Task: estimate the HSE06 on r2SCAN geometries result for an O atom (bonded to 2 In and 1 Zn at 1.91 to 2.14 Å) in amorphous 10:1:1 indium-gallium-zinc oxide (quenched structure 6, no defects) (remark: such values missed their lab check; a learned potential made the glass).
Answer: ¹⁷O quadrupolar coupling constant C_Q -3.06 MHz

Task: estimate the r2SCAN-D4/SMD//B3LYP-D4 result for the aqueous cleavage of the Si-N bond of SiH3-NHSiH3 (a cluster model of hydrogen-rich nitride or polysilazane) by H3PO4 (3 further explicit waters, etchant at 1 mol/L, associative path) (remark: this method missed its lab check; the change with temperature is unreliable; rough, as its top isn't a saddle; ωB97M-V's Si-N barriers are far below those from measured etch rates).
Answer: common logarithm of the transition-state theory (TST) rate per bond per second in 1 molar etchant at 80 °C 3.4 and common logarithm of the transition-state theory (TST) rate per bond per second in 1 molar etchant at 160 °C 3.3

Q: What does r2SCAN meta-GGA give for an extra Rh atom in amorphous SiOₓ with x = 1.75 (charge 0, mean over cells) (remark: the glass is a bond-switching model)?
A: The total magnetization at the starting point of the migration path is 1 μB, the d_min(Rh–X), X = any atom, migration initial state is 2.16 Å and the initial-state strain energy of the glass matrix for migration is 3.54 eV.

Q: What does r2SCAN meta-GGA give for a freestanding [110]-oriented nanowire, 0.44 nm in diameter, of Al3Ru2 [I4/mmm, no. 139] (5 atoms per unit cell, composition Al3Ru2)?
A: The broken-bond fraction of the ideal bulk-truncated structure (bulk bonds ≤ 3.18 Å) is 60 % and the fraction of atoms with CN < CN_bulk in the ideal bulk-truncated structure is 100 %.